Formula  Theory  Remark  Result
single Zn atom adsorbed on monolayer MoS2  r2SCAN+rVV10  -  adatom–S bond length (shortest) at the most stable site 3.22 Å; z_ad − z_top(clean) at the lowest-energy site 2.65 Å; net atomic charge from Bader analysis at the most stable site 0.10 e; abs(μ_spin) on the adatom (Hirshfeld, lowest site) 0.00 μB
Ru/1T-SnS2 monolayer (single adatom)  r2SCAN+rVV10  functionals disagree on its spin  minimum adatom–S distance at the TS of the lowest-barrier hop 2.25 Å; height above the topmost atom of the clean surface at the saddle point of the lowest-barrier hop 1.38 Å; Bader charge at the transition state of the lowest-barrier hop 0.48 e; size of the adatom's Hirshfeld spin moment at the activated state of the easiest hop 1.86 μB